First-principles data

crystal; space group; system; method; remark; result; experiment
PrGa5; I4/mmm; treated as non-magnetic; r2SCAN; -; formation energy -0.4 eV per atom; -
NaCrSi2O6; C2/c; -; r2SCAN+U; -; "density 3.59 g/cm³; energy above competing phases -37 meV/atom"; density = 3.605 g/cm³ (ureyite (diopside type), 298 K, X-ray diffraction)
Ca3Pd4Si4; Immm; -; the RPA on formation and cohesion (on r2SCAN's orbitals); -; "cohesive energy by the RPA 4.07 eV per atom; formation energy by the RPA -0.723 eV per atom"; -
Ti2TaSn; Cmcm; -; r2SCAN+DMFT at 600 K with a fixed double counting, paramagnetic; -; "paramagnet's gap by DMFT 0.0 eV; mass enhancement by DMFT 1.15; electronic heat capacity coefficient γ by DMFT, per formula unit 8.5 mJ/(mol K²); instantaneous local moment by DMFT 1.612 μB; lasting local moment by DMFT 0.13 μB"; -
CaCd2Al; Cmcm; -; r2SCAN; -; "density 5.22 g/cm³; energy above competing phases 12 meV/atom; cohesive energy 2.24 eV/atom; states at Fermi level 0.29 per eV per atom"; -
Pr2CuFeO6; P21/c; -; r2SCAN+U+rVV10; -; volume 12 Å³ per atom; -
Ba3Sc2S6; I4/mmm; -; r2SCAN; -; "shear modulus 25 GPa; Young's modulus 65 GPa"; -
(100) cubic ScF3 surface; -; -; r2SCAN; may be polar; surface energy 2.1 J/m²; -
KZnAs; P63/mmc; -; HSE06; -; calculated least direct gap 1.24 eV; -
BaZn(CO3)F2; P63/m; (11-20) surface; r2SCAN; -; surface energy 0.7 J/m²; -
(010) K2NaH2IO6·4H2O surface; P-1; -; r2SCAN; -; surface energy 0.3 J/m²; -
Ti3NbC4; Cmmm; -; r2SCAN; -; magnetic moment 0.0 μB per atom; -
Ni6Pt5; P1; -; r2SCAN; -; "shear modulus 87 GPa; Young's modulus 230 GPa"; -
(100) MgMo2O4 surface; Fd-3m; -; r2SCAN+U; -; ionization energy 4.0 eV; -
(001) TiV5 surface; C2/m; -; PBEsol; -; surface energy 2.6 J/m²; -
Cs2MgH4; I4/mmm; -; r2SCAN; -; formation energy -0.3 eV per atom; -
D019 Fe3Ge; -; -; PBEsol+DMFT at 600 K with a fixed double counting; -; "magnetic ions' share of the states at the poorer edge of the gap by DMFT, taken as 0 if there is no gap or a wide band sets it 0.00 %; mean lasting moment of the Fe atoms by DMFT 1.58 μB"; -
Ti6InBi; Amm2; -; PBEsol; -; formation energy -0.2 eV per atom; -
sphalerite ZnSe; -; -; r2SCAN; -; calculated least direct gap 1.87 eV; band gap = 2.69 eV (bulk, UV-Vis absorption)
Sr3B2S6; C2/c; -; derived from diffusion Monte Carlo on cohesion (with LDA's fixed nodes) and from the RPA on formation and cohesion (on r2SCAN's orbitals); -; shortfall of the RPA's cohesive energy 0.24 eV per atom; -
LaCCl; C2/m; -; r2SCAN+rVV10; -; magnetic moment 0.0 μB per atom; -
Sr3BiO6; R-3; -; r2SCAN; -; volume 17 Å³ per atom; -
δ-TaN; -; -; r2SCAN; -; "tensile strain at the peak stress 12 %; ideal tensile strength along a cube axis 27.6 GPa"; -
Sr2BeO3; Cmce; -; r2SCAN; -; "shear modulus 56 GPa; Young's modulus 144 GPa"; -
Ba2CdS3; Pnma; gap: G0W0, wavelength: 589, thickness: 500; r2SCAN; -; calculated Kane energy of the transition across the least direct gap 0.00 eV; -
KLiTiF6; P312; -; G₀W₀@r2SCAN; -; calculated excess of the least direct gap over the band gap by G0W0, before the exciton 0.00 eV; -
(010) Mn12Fe17 surface; Fmm2; -; r2SCAN; -; surface energy 1.7 J/m²; -
Fe5GaGe2; I4/mmm; -; r2SCAN; -; bulk modulus 133 GPa; -
Th6Mn23-type Lu6Fe23; Fm-3m; -; r2SCAN; -; "shear modulus 75 GPa; Young's modulus 189 GPa"; -
CsPr2Ag3Te5; Cmcm; -; r2SCAN+rVV10; 4f moments left out; magnetic moment 0.0 μB per atom; -
TlBiSe2; R-3m; -; HSE06; -; calculated least direct gap 0.50 eV; -
Ba2Ca2Sb2O; I4/mmm; -; AFQMC on cohesion (against r2SCAN+rVV10); -; correction by AFQMC to the cohesive energy -0.30 eV per atom; -